Computed values

1. La3NbSb5 [P63/mcm]: PBEsol formation enthalpy -0.95 eV/atom
2. WAg [Pm-3m], at 3 GPa: EAM (force field) V/N 16.3 A^3/atom
3. PbCd4Se5 [Imm2], -4.5% strain along the [001] axis, no transverse cell relaxation: TM (remark: doubtful) hole effective mass m_h* harmonically averaged over directions 3.951 mₑ
4. KOsOBr4 [C2/m], -1.6% [001] uniaxial strain: MS-PBEl average DOS within approximately ±0.2 eV of the Fermi level 0.939 states/eV per atom